First-principles data

Q: What does r²SCAN+rVV10 with HSE06 band edges give for Li2S(110) (Fm-3m) on La2O3(110) (Ia-3)?
A: The valence band discontinuity ΔE_v (positive if higher in Li2S) is 1.13 eV and the conduction band discontinuity ΔE_c (positive if higher in Li2S) is 0.545 eV.

Task: estimate the r²SCAN+rVV10 with HSE06 band edges result for La2O2S(01-11) (P-3m1) on La2SiO5(10-1) (P2_1/c).
Answer: valence band discontinuity ΔE_v (positive if higher in La2O2S) 1.04 eV and conduction band discontinuity ΔE_c (positive if higher in La2O2S) -1.12 eV

Task: estimate the r²SCAN+rVV10 with HSE06 band edges result for F-43m GaAs(110) on P42/mnm ZnF2(100).
Answer: valence band discontinuity ΔE_v (positive if higher in GaAs) 4.31 eV and conduction band discontinuity ΔE_c (positive if higher in GaAs) -0.540 eV

Task: estimate the r²SCAN+rVV10 with HSE06 band edges result for Ca4P2O(001) (I4/mmm) on Lu2O3(100) (Ia-3).
Answer: valence band discontinuity ΔE_v (positive if higher in Ca4P2O) 3.42 eV and conduction band discontinuity ΔE_c (positive if higher in Ca4P2O) -0.259 eV

Task: estimate the r²SCAN+rVV10 with HSE06 band edges result for Cu2MgSiSe4(110) (Pmn2_1) on CaH2(100) (Pnma).
Answer: valence band discontinuity ΔE_v (positive if higher in Cu2MgSiSe4) 0.659 eV and conduction band discontinuity ΔE_c (positive if higher in Cu2MgSiSe4) -1.35 eV

Q: What does r²SCAN+rVV10 with HSE06 band edges give for ThS2(001) (Pnma) on Sr3P4(010) (Fdd2)?
A: The valence band discontinuity ΔE_v (positive if higher in ThS2) is -0.783 eV and the conduction band discontinuity ΔE_c (positive if higher in ThS2) is -0.636 eV.

Q: What does r²SCAN+rVV10 with HSE06 band edges give for Fm-3m BaS(100) on Fm-3m BaSe(100), fit 2?
A: The valence band discontinuity ΔE_v (positive if higher in BaS) is -0.507 eV and the conduction band discontinuity ΔE_c (positive if higher in BaS) is -0.109 eV.

Q: What does r²SCAN+rVV10 with HSE06 band edges give for I4/mmm La2O2Te(101) on Fm-3m SrF2(111)?
A: The valence band discontinuity ΔE_v (positive if higher in La2O2Te) is 5.99 eV and the conduction band discontinuity ΔE_c (positive if higher in La2O2Te) is -0.461 eV.

Task: estimate the r²SCAN+rVV10 with HSE06 band edges result for ZnS(110) (F-43m) on Bi2Te2Se(0001) (R-3m).
Answer: valence band discontinuity ΔE_v (positive if higher in ZnS) -1.11 eV and conduction band discontinuity ΔE_c (positive if higher in ZnS) 2.00 eV

Q: What does r²SCAN+rVV10 with HSE06 band edges give for HfO2(001) (P4_2/nmc) on ZnGa2O4(100) (Fd-3m)?
A: The valence band discontinuity ΔE_v (positive if higher in HfO2) is 0.0406 eV and the conduction band discontinuity ΔE_c (positive if higher in HfO2) is 1.93 eV.

Q: What does r²SCAN+rVV10 with HSE06 band edges give for ZnSb(010) (Pbca) on CuGaS2(103) (I-42d)?
A: The valence band discontinuity ΔE_v (positive if higher in ZnSb) is 0.720 eV.

Task: estimate the r²SCAN+rVV10 with HSE06 band edges result for Na4OI2(001) (I4/mmm) on Ge(100) (Fd-3m).
Answer: valence band discontinuity ΔE_v (positive if higher in Na4OI2) -1.84 eV and conduction band discontinuity ΔE_c (positive if higher in Na4OI2) 1.21 eV

Task: estimate the r²SCAN+rVV10 with HSE06 band edges result for Ba2OTe(001) (P4/nmm) on TaON(100) (P2_1/c).
Answer: valence band discontinuity ΔE_v (positive if higher in Ba2OTe) 2.06 eV and conduction band discontinuity ΔE_c (positive if higher in Ba2OTe) 1.40 eV

Q: What does r²SCAN+rVV10 with HSE06 band edges give for P213 ZrOS(100) on P63/mmc WSe2(0001), fit 2?
A: The valence band discontinuity ΔE_v (positive if higher in ZrOS) is 0.279 eV and the conduction band discontinuity ΔE_c (positive if higher in ZrOS) is 2.35 eV.

Task: estimate the r²SCAN+rVV10 with HSE06 band edges result for SnO2(110) (P4_2/mnm) on Cs2P3(111) (Fmmm), coincidence cell 3.
Answer: valence band discontinuity ΔE_v (positive if higher in SnO2) -2.93 eV and conduction band discontinuity ΔE_c (positive if higher in SnO2) -1.47 eV

Task: estimate the r²SCAN+rVV10 with HSE06 band edges result for NaBr(100) (Fm-3m) on Mg2NF(001) (I4_1/amd).
Answer: valence band discontinuity ΔE_v (positive if higher in NaBr) -1.89 eV and conduction band discontinuity ΔE_c (positive if higher in NaBr) -0.229 eV

Task: estimate the r²SCAN+rVV10 with HSE06 band edges result for ZrGeO4(103) (I4_1/a) on RuAl2(111) (Fddd).
Answer: valence band discontinuity ΔE_v (positive if higher in ZrGeO4) -4.14 eV and conduction band discontinuity ΔE_c (positive if higher in ZrGeO4) 1.09 eV

Task: estimate the r²SCAN+rVV10 with HSE06 band edges result for Ba2PCl(10-14) (R-3m) on BaHfN2(001) (P4/nmm).
Answer: valence band discontinuity ΔE_v (positive if higher in Ba2PCl) -0.324 eV and conduction band discontinuity ΔE_c (positive if higher in Ba2PCl) -0.651 eV

Task: estimate the r²SCAN+rVV10 with HSE06 band edges result for Ag2SeO4(011) (Fddd) on AgInSe2(110) (I-42d).
Answer: valence band discontinuity ΔE_v (positive if higher in Ag2SeO4) -0.823 eV and conduction band discontinuity ΔE_c (positive if higher in Ag2SeO4) 0.329 eV

Q: What does r²SCAN+rVV10 with HSE06 band edges give for HfO2(110) (Fm-3m) on NbRuSb(110) (F-43m)?
A: The valence band discontinuity ΔE_v (positive if higher in HfO2) is -3.30 eV and the conduction band discontinuity ΔE_c (positive if higher in HfO2) is 1.13 eV.

Task: estimate the r²SCAN+rVV10 with HSE06 band edges result for VS4(11-1) (C2/c) on MoO3(100) (Pnma).
Answer: valence band discontinuity ΔE_v (positive if higher in VS4) 2.38 eV and conduction band discontinuity ΔE_c (positive if higher in VS4) 0.736 eV

Q: What does r²SCAN+rVV10 with HSE06 band edges give for BiNbO4(010) (Pnna) on HfZrO4(10-2) (P2_1) [ferroelectric hafnia (210)]?
A: The valence band discontinuity ΔE_v (positive if higher in BiNbO4) is 0.277 eV and the conduction band discontinuity ΔE_c (positive if higher in BiNbO4) is -1.30 eV.

Task: estimate the r²SCAN+rVV10 with HSE06 band edges result for R-3m RbSmO2(0001) on P63/mmc GaS(0001) (remark: 4f levels left out).
Answer: valence band discontinuity ΔE_v (positive if higher in RbSmO2) 1.35 eV and conduction band discontinuity ΔE_c (positive if higher in RbSmO2) 3.96 eV

Task: estimate the r²SCAN+rVV10 with HSE06 band edges result for SrAgP(10-10) (P6_3/mmc) on GaAs(111)A (F-43m), coincidence cell 3.
Answer: valence band discontinuity ΔE_v (positive if higher in SrAgP) 0.776 eV and conduction band discontinuity ΔE_c (positive if higher in SrAgP) 0.413 eV